First-principles data

r2SCAN+U shifted to the HSE06 gap gives Cs2U3ReO12 (space group R-3m) a calculated optical absorption onset relative to Eg of 1.19 eV, a direct-transition absorption onset at α = 10 × 10⁴ cm⁻¹ of 4.08 eV, an absorption coefficient at 589 nm from direct transitions of 0.00 per μm and an ideal solar cell efficiency for a 0.5 μm thick absorber with direct absorption only of 2.1 %.
r2SCAN shifted to the HSE06 gap gives MgGa2SiAs4 (space group I-42m) a calculated optical absorption onset relative to Eg of 0.12 eV, a direct-transition absorption onset at α = 10 × 10⁴ cm⁻¹ of 2.61 eV, an absorption coefficient at 589 nm from direct transitions of 4.5 per μm and an ideal solar cell efficiency for a 0.5 μm thick absorber with direct absorption only of 27.0 %.
r2SCAN+rVV10 shifted to the HSE06 gap predicts that Ag2SnTeSe2 (space group Cmc21) has a calculated optical absorption onset relative to Eg of 0.03 eV, a direct-transition absorption onset at α = 10 × 10⁴ cm⁻¹ of 1.74 eV, an absorption coefficient at 589 nm from direct transitions of 20 per μm and an ideal solar cell efficiency for a 0.5 μm thick absorber with direct absorption only of 23.9 %.
r2SCAN+rVV10 shifted to the HSE06 gap gives LiTlOsCl6 (space group P-31c) a calculated optical absorption onset relative to Eg of 0.02 eV, a direct-transition absorption onset at α = 10 × 10⁴ cm⁻¹ of 1.61 eV, an absorption coefficient at 589 nm from direct transitions of 12 per μm and an ideal solar cell efficiency for a 0.5 μm thick absorber with direct absorption only of 21.8 %.
r2SCAN shifted to the HSE06 gap gives ZrTiIr2As2 (space group Pm) a calculated optical absorption onset relative to Eg of 0.05 eV, a direct-transition absorption onset at α = 10 × 10⁴ cm⁻¹ of 2.33 eV, an absorption coefficient at 589 nm from direct transitions of 7.2 per μm and an ideal solar cell efficiency for a 0.5 μm thick absorber with direct absorption only of 31.0 %.
r2SCAN+U shifted to the HSE06 gap gives Zn2MnSiO6 (space group P21) a calculated optical absorption onset relative to Eg of 0.02 eV, a direct-transition absorption onset at α = 10 × 10⁴ cm⁻¹ of 3.53 eV, an absorption coefficient at 589 nm from direct transitions of 0.00 per μm and an ideal solar cell efficiency for a 0.5 μm thick absorber with direct absorption only of 9.0 %.
r2SCAN shifted to the HSE06 gap predicts that NbSiO4 (space group I41/amd) has a calculated optical absorption onset relative to Eg of 0.37 eV, a direct-transition absorption onset at α = 10 × 10⁴ cm⁻¹ of 2.85 eV, an absorption coefficient at 589 nm from direct transitions of 0.00 per μm and an ideal solar cell efficiency for a 0.5 μm thick absorber with direct absorption only of 8.4 %.
r2SCAN shifted to the HSE06 gap + SOC gives Cs2PaSI5 (space group I4mm) a calculated optical absorption onset relative to Eg of 0.14 eV, a direct-transition absorption onset at α = 10 × 10⁴ cm⁻¹ of 3.47 eV, an absorption coefficient at 589 nm from direct transitions of 0.00 per μm and an ideal solar cell efficiency for a 0.5 μm thick absorber with direct absorption only of 7.8 %.
r2SCAN+rVV10 shifted to the HSE06 gap predicts that Ba2Zn2As3 (space group C2/m) has a calculated optical absorption onset relative to Eg of 0.48 eV, a direct-transition absorption onset at α = 10 × 10⁴ cm⁻¹ of 1.61 eV, an absorption coefficient at 589 nm from direct transitions of 15 per μm and an ideal solar cell efficiency for a 0.5 μm thick absorber with direct absorption only of 13.7 %.
r2SCAN+rVV10 shifted to the HSE06 gap gives C10H8ClN3O2 (space group P-1) a calculated optical absorption onset relative to Eg of 0.06 eV, a direct-transition absorption onset at α = 10 × 10⁴ cm⁻¹ of 2.66 eV, an absorption coefficient at 589 nm from direct transitions of 0.00 per μm and an ideal solar cell efficiency for a 0.5 μm thick absorber with direct absorption only of 9.2 %.
r2SCAN+rVV10 shifted to the HSE06 gap gives Ba5P2OS (space group Cmc21) a calculated optical absorption onset relative to Eg of 0.05 eV, a direct-transition absorption onset at α = 10 × 10⁴ cm⁻¹ of 2.41 eV, an absorption coefficient at 589 nm from direct transitions of 3.7 per μm and an ideal solar cell efficiency for a 0.5 μm thick absorber with direct absorption only of 30.1 %.
r2SCAN+rVV10 shifted to the HSE06 gap gives C5H5BF3NO (space group P-1) a calculated optical absorption onset relative to Eg of 0.41 eV, a direct-transition absorption onset at α = 10 × 10⁴ cm⁻¹ of 3.86 eV, an absorption coefficient at 589 nm from direct transitions of 0.00 per μm and an ideal solar cell efficiency for a 0.5 μm thick absorber with direct absorption only of 0.2 %.
r2SCAN+rVV10 shifted to the HSE06 gap predicts that Rb2Pt3Se4 (space group Fmmm) has a calculated optical absorption onset relative to Eg of 0.20 eV, a direct-transition absorption onset at α = 10 × 10⁴ cm⁻¹ of 2.58 eV, an absorption coefficient at 589 nm from direct transitions of 2.4 per μm and an ideal solar cell efficiency for a 0.5 μm thick absorber with direct absorption only of 18.7 %.
r2SCAN+rVV10 shifted to the HSE06 gap gives KZnAuSe2 (space group Cmme) a calculated optical absorption onset relative to Eg of 0.46 eV, a direct-transition absorption onset at α = 10 × 10⁴ cm⁻¹ of 2.88 eV, an absorption coefficient at 589 nm from direct transitions of 0.00 per μm and an ideal solar cell efficiency for a 0.5 μm thick absorber with direct absorption only of 9.9 %.
r2SCAN shifted to the HSE06 gap gives CuAuSeS3 (space group P21/m) a calculated optical absorption onset relative to Eg of 0.65 eV, a direct-transition absorption onset at α = 10 × 10⁴ cm⁻¹ of 1.78 eV, an absorption coefficient at 589 nm from direct transitions of 29 per μm and an ideal solar cell efficiency for a 0.5 μm thick absorber with direct absorption only of 15.1 %.
r2SCAN+rVV10 shifted to the HSE06 gap predicts that Rb2NaAlP2 (space group Ibam) has a calculated optical absorption onset relative to Eg of 0.33 eV, a direct-transition absorption onset at α = 10 × 10⁴ cm⁻¹ of 2.98 eV, an absorption coefficient at 589 nm from direct transitions of 0.00 per μm and an ideal solar cell efficiency for a 0.5 μm thick absorber with direct absorption only of 8.3 %.
r2SCAN+rVV10 shifted to the HSE06 gap predicts that ZnIn2F4 (space group P21/m) has a calculated optical absorption onset relative to Eg of 0.12 eV, a direct-transition absorption onset at α = 10 × 10⁴ cm⁻¹ of 2.14 eV and an ideal solar cell efficiency for a 0.5 μm thick absorber with direct absorption only of 28.6 %.
r2SCAN shifted to the HSE06 gap + SOC predicts that Ca2Bi2Se5 (space group P-3m1) has a calculated optical absorption onset relative to Eg of 0.09 eV, a direct-transition absorption onset at α = 10 × 10⁴ cm⁻¹ of 1.67 eV, an absorption coefficient at 589 nm from direct transitions of 17 per μm and an ideal solar cell efficiency for a 0.5 μm thick absorber with direct absorption only of 22.5 %.
r2SCAN+rVV10 shifted to the HSE06 gap gives AcMgGeCl (space group R-3m) a calculated optical absorption onset relative to Eg of 0.22 eV, a direct-transition absorption onset at α = 10 × 10⁴ cm⁻¹ of 2.12 eV, an absorption coefficient at 589 nm from direct transitions of 8.1 per μm and an ideal solar cell efficiency for a 0.5 μm thick absorber with direct absorption only of 24.5 %.
r2SCAN+rVV10 shifted to the HSE06 gap predicts that AsI3 (space group P-31m) has a calculated optical absorption onset relative to Eg of 0.06 eV, a direct-transition absorption onset at α = 10 × 10⁴ cm⁻¹ of 2.63 eV, an absorption coefficient at 589 nm from direct transitions of 0.00 per μm and an ideal solar cell efficiency for a 0.5 μm thick absorber with direct absorption only of 10.6 %.
r2SCAN+rVV10 shifted to the HSE06 gap predicts that Na2GeAs2 (space group Ibam) has a calculated optical absorption onset relative to Eg of 0.68 eV, a direct-transition absorption onset at α = 10 × 10⁴ cm⁻¹ of 2.04 eV, an absorption coefficient at 589 nm from direct transitions of 15 per μm and an ideal solar cell efficiency for a 0.5 μm thick absorber with direct absorption only of 16.0 %.
r2SCAN shifted to the HSE06 gap + SOC predicts that KLuPo2 (space group R-3m) has a calculated optical absorption onset relative to Eg of 0.59 eV, a direct-transition absorption onset at α = 10 × 10⁴ cm⁻¹ of 1.95 eV, an absorption coefficient at 589 nm from direct transitions of 23 per μm and an ideal solar cell efficiency for a 0.5 μm thick absorber with direct absorption only of 17.1 %.
r2SCAN+rVV10 shifted to the HSE06 gap predicts that SnGe3Se4 (space group Pmn21) has a calculated optical absorption onset relative to Eg of 0.95 eV, a direct-transition absorption onset at α = 10 × 10⁴ cm⁻¹ of 2.49 eV, an absorption coefficient at 589 nm from direct transitions of 2.2 per μm and an ideal solar cell efficiency for a 0.5 μm thick absorber with direct absorption only of 9.6 %.
r2SCAN shifted to the HSE06 gap predicts that Nb2Ru3Sn2 (space group R3m) has a calculated optical absorption onset relative to Eg of 0.75 eV, a direct-transition absorption onset at α = 10 × 10⁴ cm⁻¹ of 1.69 eV, an absorption coefficient at 589 nm from direct transitions of 53 per μm and an ideal solar cell efficiency for a 0.5 μm thick absorber with direct absorption only of 11.6 %.
r2SCAN+rVV10 shifted to the HSE06 gap gives Cd2ZnSe3 (space group Imm2) a calculated optical absorption onset relative to Eg of 0.06 eV, a direct-transition absorption onset at α = 10 × 10⁴ cm⁻¹ of 3.10 eV, an absorption coefficient at 589 nm from direct transitions of 4.3 per μm and an ideal solar cell efficiency for a 0.5 μm thick absorber with direct absorption only of 26.4 %.
r2SCAN shifted to the HSE06 gap + SOC gives YBiSe3 (space group R3m) a calculated optical absorption onset relative to Eg of 0.03 eV, a direct-transition absorption onset at α = 10 × 10⁴ cm⁻¹ of 1.69 eV, an absorption coefficient at 589 nm from direct transitions of 16 per μm and an ideal solar cell efficiency for a 0.5 μm thick absorber with direct absorption only of 24.2 %.
r2SCAN shifted to the HSE06 gap predicts that LaCuO3 (space group Ama2) has a calculated optical absorption onset relative to Eg of 0.24 eV, a direct-transition absorption onset at α = 10 × 10⁴ cm⁻¹ of 2.90 eV, an absorption coefficient at 589 nm from direct transitions of 0.00 per μm and an ideal solar cell efficiency for a 0.5 μm thick absorber with direct absorption only of 8.3 %.
r2SCAN+rVV10 shifted to the HSE06 gap predicts that Y2ZrS5 (space group Cmcm) has a calculated optical absorption onset relative to Eg of 0.20 eV, a direct-transition absorption onset at α = 10 × 10⁴ cm⁻¹ of 3.29 eV, an absorption coefficient at 589 nm from direct transitions of 0.00 per μm and an ideal solar cell efficiency for a 0.5 μm thick absorber with direct absorption only of 7.4 %.
r2SCAN+rVV10 shifted to the HSE06 gap gives AgPaSe3 (space group C2/m) a calculated optical absorption onset relative to Eg of 0.01 eV, a direct-transition absorption onset at α = 10 × 10⁴ cm⁻¹ of 1.94 eV, an absorption coefficient at 589 nm from direct transitions of 17 per μm and an ideal solar cell efficiency for a 0.5 μm thick absorber with direct absorption only of 27.1 %.
r2SCAN shifted to the HSE06 gap gives LiVN2 (space group Pna21) a calculated optical absorption onset relative to Eg of 0.40 eV, a direct-transition absorption onset at α = 10 × 10⁴ cm⁻¹ of 2.74 eV, an absorption coefficient at 589 nm from direct transitions of 0.00 per μm and an ideal solar cell efficiency for a 0.5 μm thick absorber with direct absorption only of 7.4 %.
r2SCAN shifted to the HSE06 gap predicts that Li4Tb3SbS8 (space group R-3m) (remark: 4f levels left out) has a calculated optical absorption onset relative to Eg of 1.00 eV, a direct-transition absorption onset at α = 10 × 10⁴ cm⁻¹ of 3.32 eV, an absorption coefficient at 589 nm from direct transitions of 0.00 per μm and an ideal solar cell efficiency for a 0.5 μm thick absorber with direct absorption only of 2.3 %.
r2SCAN+rVV10 shifted to the HSE06 gap predicts that Na2TlInSe4 (space group I-4) has a calculated optical absorption onset relative to Eg of 0.09 eV, a direct-transition absorption onset at α = 10 × 10⁴ cm⁻¹ of 2.72 eV, an absorption coefficient at 589 nm from direct transitions of 1.8 per μm and an ideal solar cell efficiency for a 0.5 μm thick absorber with direct absorption only of 22.4 %.